HSE06 run on 4H-SiC [P63mc], Ge on Si's site next to vanadium (V, which isn't a vacancy) on Si's site, 4H polytype, charge 0, spin 1/2, on the hexagonal site of Si and the quasi-cubic site of Si, about Cs symmetry, nucleus: V with 4 C at 1.95 to 1.98 Å, part of the defect and with the most spin finished: integrated spin magnetization in the atom's Voronoi volume = 1.016 electrons, s-projected spin magnetization within the atom's PAW sphere = 0.009 electrons, Nd↑ − Nd↓ in the atom's PAW sphere = 0.991 electrons
r2SCAN on HSE06 geometries run on cubic Y2O3 [Ia-3], Ge on Y's site next to a vacancy of O, charge 0, spin 1/2, on the Y site with 6 O at a mean 2.28 Å, about C1 symmetry, nucleus: O with 4 Y at 2.21 to 2.35 Å, 3.86 Å from the atom with the most spin (remark: this charge is never the stable one) finished: integrated spin magnetization in the atom's Voronoi volume = 0.038 electrons